Simulation summary

## Al4N3P (Pm)
PET-OMat-S (machine-learned potential) results
lowest optical phonon at the zone centre (negative if imaginary): 166.8 cm⁻¹

## PtCuGa2 (I-4m2, #119)
PET-OMat-S (machine-learned potential) results
lowest optical phonon at the zone centre (negative if imaginary): 55.52 cm⁻¹

## B2Al4AsSb5 (P3m1, #156), [0001]–[1-100] shear strain: +6.75%
vdW-DF3-opt1 results
lowest optical phonon at the zone centre (negative if imaginary): 29.94 cm⁻¹

## Ca2CdSbBi (Cmc21, #36)
r²SCAN results
lowest optical phonon at the zone centre (negative if imaginary): 41.30 cm⁻¹
mean lattice thermal conductivity at 300 K: 0.724 W/(m K)
mean lattice thermal conductivity at 300 K with a single isotope of each element: 0.728 W/(m K)

## B2 VRu (Pm-3m, #221), -3% (111) biaxial strain
GGA-PBEsol results
lowest optical phonon at the zone centre (negative if imaginary): 94.45 cm⁻¹

## Zn2Sn2As3Sb (C2), -2.4% biaxial strain in the (001) plane
PET-MAD-S 1.6 (machine-learned potential) results
lowest optical phonon at the zone centre (negative if imaginary): 62.81 cm⁻¹

## In5PAs3Sb (Imm2)
GFN1-xTB (tight binding) results
lowest optical phonon at the zone centre (negative if imaginary): -26.22 cm⁻¹

## Cd2HgS2Te (Imm2), -1.5% biaxial strain in the (010) plane
PET-OMat-S (machine-learned potential) results
lowest optical phonon at the zone centre (negative if imaginary): 25.86 cm⁻¹

## TiNbN2 (Pmm2, #25)
PET-MAD-S 1.6 (machine-learned potential) results
lowest optical phonon at the zone centre (negative if imaginary): 254.1 cm⁻¹

## Mg2YPd3 (P4/mmm, #123)
GGA-PBEsol results
lowest optical phonon at the zone centre (negative if imaginary): 79.57 cm⁻¹
resistivity from phonons at 300 K (in the basal plane): 10.78 μΩ cm
resistivity from phonons at 300 K (along c): 8.667 μΩ cm
electron-phonon coupling constant λ: 0.316
electrons' mean free path at 300 K: 12.23 nm

## Cs2GaF5 (P4/mmm, #123)
HSE results
lowest optical phonon at the zone centre (negative if imaginary): 47.99 cm⁻¹

## titanium monoxide (P-62m, #189), +3% (0001) biaxial strain
r²SCAN results
lowest optical phonon at the zone centre (negative if imaginary): 248.3 cm⁻¹

## Ba2LaNbO6 (R-3), +0.8% biaxial strain in the (0001) plane
GGA-PBEsol results
lowest optical phonon at the zone centre (negative if imaginary): 52.33 cm⁻¹
mean electronic relative permittivity: 4.939
long-wavelength refractive index (mean over directions): 2.222
birefringence (extraordinary less ordinary index): -0.029

## K4ZnSb2 (R-3m)
PET-OMAD-S (machine-learned potential) results
lowest optical phonon at the zone centre (negative if imaginary): 20.24 cm⁻¹
mean lattice thermal conductivity at 300 K: 0.672 W/(m K)
lattice thermal conductivity across the c axis at 300 K: 0.717 W/(m K)
lattice thermal conductivity along the c axis at 300 K: 0.583 W/(m K)
mean lattice thermal conductivity at 300 K with a single isotope of each element: 0.673 W/(m K)

## FrK3I4 (Cmmm, #65)
r²SCAN+D3(BJ)-ATM results
lowest optical phonon at the zone centre (negative if imaginary): 23.81 cm⁻¹
mean electronic relative permittivity: 2.765
long-wavelength refractive index (mean over directions): 1.663

## Ba2Sc2O5 (P4/mmm)
CHGNet 0.3.0 (machine-learned potential) results
lowest optical phonon at the zone centre (negative if imaginary): 70.54 cm⁻¹

## Zn2ZrO4 (C2/m, #12)
GGA-PBEsol results
lowest optical phonon at the zone centre (negative if imaginary): 75.28 cm⁻¹
mean electronic relative permittivity: 4.354
long-wavelength refractive index (mean over directions): 2.087

## Ga3Al3TeSe2S3 (P31m), -1% biaxial strain in the (0001) plane
HSE06+D3(BJ) results
lowest optical phonon at the zone centre (negative if imaginary): 64.98 cm⁻¹

## cesium nitrite (Cm, #8)
GGA-PBEsol results
lowest optical phonon at the zone centre (negative if imaginary): 48.84 cm⁻¹
mean electronic relative permittivity: 2.252
long-wavelength refractive index (mean over directions): 1.501

## Ag2TiSeTe2 (Cmc21, #36)
r²SCAN results
lowest optical phonon at the zone centre (negative if imaginary): 21.45 cm⁻¹

## PbSnSSe (R3m, #160)
DFT-LDA results
lowest optical phonon at the zone centre (negative if imaginary): 29.92 cm⁻¹

## ordered In0.75Ga0.25Sb (P-4m2, #115)
vdW-DF2 results
lowest optical phonon at the zone centre (negative if imaginary): 29.71 cm⁻¹

## chalcopyrite copper aluminum ditelluride, -3% (100) biaxial strain
HSE results
lowest optical phonon at the zone centre (negative if imaginary): 54.38 cm⁻¹

## PdIrGe (P4/nmm, #129)
SevenNet-0 (machine-learned potential) results
lowest optical phonon at the zone centre (negative if imaginary): 49.99 cm⁻¹